Calculations on the reaction Si-H* + SiH3(NiPr2) → Si-SiH3* + HNiPr2 (ligand exchange on a hydrogen-ended surface) on Si(110), with one H on each top Si atom (1.25 nm² cell) with RPBE//r2SCAN+rVV10 (remark: not checked against measurements) yield a precursor-state adsorption energy before reaction (negative = bound) of 0.29 eV, an overall reaction energy, from separated reactants to separated products of 0.06 eV, a reaction energy from separated reactants to adsorbed products, before desorption of 0.43 eV and a desorption energy E_des (gaseous product) of -0.37 eV.
With r2SCAN+rVV10, we obtain for the reaction O-Fe(iPr-amd)* + NH3 → O-Fe(NH2)* + HiPr-amd (co-reactant's ligand exchange; following O-H* + Fe(iPr-amd)2 → O-Fe(iPr-amd)* + HiPr-amd; the grafted Fe is bonded to one O and one OH of the surface; iPr-amd = N,N'-diisopropylacetamidinato) on α-cristobalite SiO2(101) with 4.9 single silanols per nm² (1.63 nm² cell) (remark: not checked against measurements) a precursor-state adsorption energy before reaction (negative = bound) of -0.93 eV, an overall reaction energy, from separated reactants to separated products of 1.08 eV, an overall reaction energy at the best site found, separated reactants to separated products of 0.78 eV, a reaction energy from separated reactants to adsorbed products, before desorption of -0.33 eV and a desorption energy E_des (gaseous product) of 1.41 eV.
With HSE06-D3(BJ)//r2SCAN+rVV10 with a ωB97M-V cluster correction, we obtain for the etch step (*Ge)(*GeH)2GeI + HI(g) → (*GeH)2GeI2 + *GeH (HI breaking the Ge-Ge back bond) on Ge(110):H (1 H per top Ge) (A_cell = 1.36 nm²) (remark: not checked against measurements) an adsorption energy of the pre-reaction complex (negative if exothermic) of -0.24 eV.